| Compound | Space group | Case | experimental value | Functional | Remark | Result |
|---|---|---|---|---|---|---|
| Sc<sub>4</sub>FeCo<sub>3</sub> | #139 | (1 0 0) face, 6.5 Å film | - | HISS | doubtful | spin polarization near E<sub>F</sub> 5.61 % |
| ordered BaIn<sub>0.5</sub>Ga<sub>3.5</sub> | #115 | neutral missing Ga atom (site 4 of 5), 30-atom cell, from the pure elements | - | BEEF-vdW | doubtful: it includes the strain energy of another functional's geometry | defect formation enthalpy ΔH<sub>f</sub> 1.0 eV |
| TiTa<sub>3</sub>Mo<sub>4</sub> | #123 | neutral missing Ta atom (site 2 of 3), 32-atom cell | - | TASK | - | DOS within ~0.4 eV of E<sub>F</sub> 0.878 states/eV per atom |
| ScO | #166 | - | - | DFT-r2SCAN | - | cell length a 3.292 Å; c 18.18 Å |
| Rh<sub>2</sub>CoAl<sub>4</sub> | #123 | Ag-on-Rh substitution (site 1 of 2), 1 in 8 | - | DFT (LDA) | - | DOS within ~0.4 eV of E<sub>F</sub> 0.494 states/eV per atom |
| Cu<sub>2</sub>CdSnS<sub>2</sub>Se<sub>2</sub> | #5 | - | - | DFT-HSE06 | doubtful | theoretical widest gap in the density of states around E<sub>F</sub> 0.963 eV |
| ScNbC<sub>2</sub> | #194 | - | - | DFT-PBEsol | - | DOS within ~0.4 eV of E<sub>F</sub> 0.257 states/eV per atom |
| Mg<sub>2</sub>CdO<sub>3</sub> | #15 | - | - | DFT-PBEsol | - | mass density 5.404 g/cm³; mean NN distance 2.114 Å; cell length a 5.422 Å; lattice parameter b 9.363 Å; c 5.374 Å; lattice parameter β (conventional cell) 109.6 degrees |
| ordered Ga<sub>0.5</sub>Al<sub>0.5</sub>N | #33 | (0 1 0) face, 9.4 Å film | - | DFT-r2SCAN | - | conduction band minimum below the vacuum level 3.2 eV |
| FeRh<sub>4</sub>Si<sub>2</sub> | #166 | - | - | DFT-r2SCAN | doubtful: it includes the strain energy of another functional's geometry | ΔH<sub>f</sub> -0.7 eV/atom |
| CaBe<sub>2</sub>N<sub>2</sub> | #140 | (1 0 0) face, 11.1 Å film | - | r2SCAN+D4 | - | theoretical energy gap 2.6 eV |
| Pt<sub>4</sub>Pd<sub>5</sub>Zn<sub>4</sub> | #87 | (1 1 0) face, 6.8 Å film | - | DFT-HSE06 | - | DOS within ~0.2 eV of E<sub>F</sub> 0.365 states/eV per atom |
| L12 Cu<sub>3</sub>Zn | - | - | Cu3Zn (phase not stated): formation enthalpy = -30.1 kJ/mol (298 K) | DFT-HSE06 | doubtful: it includes the strain energy of another functional's geometry | ΔH<sub>f</sub> -0.1 eV/atom |
| Ta<sub>3</sub>WRu<sub>2</sub> | #123 | (1 0 1) face, 6.0 Å film | - | HISS | - | work function Φ 4.4 eV |
| CrCoIr<sub>2</sub> | #123 | - | - | DFT-PBEsol | - | polycrystalline longitudinal sound velocity 6.001 km s⁻¹; transverse wave speed c<sub>T</sub> in a polycrystalline solid 3.568 km s⁻¹; θ<sub>D</sub>^el 507.5 K |
| Ba<sub>2</sub>SrSeO<sub>6</sub> | #225 | Br-on-O substitution, 1 in 24 | - | DFT-HSE06 | - | theoretical widest gap in the density of states around E<sub>F</sub> 1.554 eV; theoretical energy gap between occupied and unoccupied states 1.406 eV; total spin moment per cell 1 μB; largest on-site spin moment 0.179 μB |